First-principles data

When the reaction HfCp(NMe2)3 → Hf(C5H5)(NMe2)2* + NMe2* (opening one of the surface's Si-N bonds; HfCp(NMe2)3 = (cyclopentadienyl)tris(dimethylamido)hafnium) on amorphous Si3N4 with 4.3 × 10¹⁴ F/cm² and 4.3 × 10¹⁴ NH/cm² (1.16 nm² surface unit cell, gas-phase pressure of 10 Pa) is calculated with transition-state theory on HSE06-D3(BJ)//r2SCAN+rVV10 (remark: r2SCAN+rVV10 missed its lab check on sticking probabilities; a higher saddle may lie on the way; crowded by its periodic images; its edge-sharing tetrahedra may be unusually reactive; one patch of a glass that a learned potential made; the adsorbed molecule has a nearly broken bond; the saddle covers only part of the step; the slab has a lower form; with estimated vibrations), the log10 of the forward rate constant from the adsorbed state (s⁻¹) at 250 °C is 9.5.

When the reaction MoO2(acac)2 → C10H13MoO6* + H* (by C-H scission; MoO2(acac)2 = bis(acetylacetonato)dioxomolybdenum) at a full inhibitor layer of acetylacetone (enol) (bound by Hacac → C5H7O2* + ½ H2; 3.3 per nm²) on clean molybdenum (110) surface (1.54 nm² surface unit cell, gas-phase pressure of 10 Pa) is calculated with transition-state theory on optB88-vdW//r2SCAN+rVV10 (remark: not checked against measurements; an unconfirmed saddle; with estimated vibrations), the log10 of the forward rate constant from the adsorbed state (s⁻¹) at 250 °C is -10.5.

We ran transition-state theory on ωB97M-V//r2SCAN+rVV10 on the reaction Ru(tmm)(CO)3 → Ru(tmm)(CO)2* + CO (Ru(tmm)(CO)3 = tricarbonyl(trimethylenemethane)ruthenium) at a full inhibitor layer of butanethiol (bound by BuSH + OH* → C4H9S* + H2O; 3.3 per nm²) on amorphous HfO2 with 6.7×10¹⁴ OH/cm² (1.19 nm² surface unit cell, gas-phase pressure of 10 Pa) (remark: not checked against measurements; a structure isn't fully relaxed; from a constrained structure, not a true saddle; one patch of a glass that a learned potential made; with estimated vibrations) and found that its log10 of the forward rate constant from the adsorbed state (s⁻¹) at 250 °C is -23.0.

When the reaction [C5H14NSi]* + SiH(NMe2)3 → NMe2* + [C5H14NSi]SiH(NMe2)2* (SiH(NMe2)3 = tris(dimethylamino)silane) at a full inhibitor layer of (dimethylamino)trimethylsilane (bound by SiMe3(NMe2) → SiC5H14N* + ½ H2; 1.9 per nm²) on clean ruthenium (0001) surface (1.57 nm² surface unit cell, gas-phase pressure of 10 Pa) is calculated with transition-state theory on rev-vdW-DF2//r2SCAN+rVV10 (remark: not checked against measurements; from a constrained structure, not a true saddle; with estimated vibrations), the log10 of the forward rate constant from the adsorbed state (s⁻¹) at 250 °C is -31.3.

We ran transition-state theory on rev-vdW-DF2//r2SCAN+rVV10 on the reaction O-[C5H13O2Si]* + MoO2Cl2 → O-MoO2Cl* + [C5H13O2Si]Cl at a full inhibitor layer of trimethoxy(propyl)silane (bound by Si(nPr)(OMe)3 + H* → SiC5H13O2* + CH4O; 0.7 per nm²) on methylated amorphous SiO2 (a model of SiOCH), with 2.8 Si-CH3 and 1.4 OH per nm² (1.45 nm² cell, gas at 10 Pa) (remark: not checked against measurements; one patch of a glass that a learned potential made; the slab may have a lower form; with estimated vibrations) and found that its log10 of the forward rate constant from the adsorbed state (s⁻¹) at 400 °C is 2.8.

When the reaction Zr(NMe2)4 → Zr(NMe2)3* + NMe2* (Zr(NMe2)4 = tetrakis(dimethylamido)zirconium) on amorphous Al2O3 with 7.2×10¹⁴ OH/cm² (1.11 nm² surface unit cell, gas-phase pressure of 10 Pa) is calculated with transition-state theory on optB88-vdW//r2SCAN+rVV10 (remark: r2SCAN+rVV10 missed its lab check on sticking probabilities; crowded by its periodic images; includes a surface proton's move; one patch of a glass that a learned potential made; other bonds change too; the saddle may be that of another motion; the slab has a lower form; with estimated vibrations), the log10 of the forward rate constant from the adsorbed state (s⁻¹) at 250 °C is 2.8.

When the reaction Hf(NEtMe)4 → Hf(NEtMe)3* + NEtMe* (Hf(NEtMe)4 = tetrakis(ethylmethylamido)hafnium) at a full inhibitor layer of ethanol (bound by EtOH → C2H5O* + ½ H2; 6.7 per nm²), less one molecule per cell, on clean tungsten (110) surface (1.48 nm² surface unit cell, gas-phase pressure of 10 Pa) is calculated with transition-state theory on rev-vdW-DF2//r2SCAN+rVV10 (remark: not checked against measurements; a higher saddle may lie on the way; from a constrained structure, not a true saddle; the reference layer relaxed to a lower form; with estimated vibrations), the log10 of the forward rate constant from the adsorbed state (s⁻¹) at 250 °C is -25.9.

When the reaction O-H* + HfCpCl3 → O-HfCl3* + CpH (HfCpCl3 = trichloro(cyclopentadienyl)hafnium) on amorphous TiO2 with 4.1×10¹⁴ OH/cm² (1.46 nm² surface unit cell, gas-phase pressure of 10 Pa) is calculated with transition-state theory on rev-vdW-DF2//r2SCAN+rVV10 (remark: this method missed its lab check on sticking probabilities; one patch of a glass that a learned potential made; with estimated vibrations), the log10 of the forward rate constant from the adsorbed state (s⁻¹) at 250 °C is 3.5.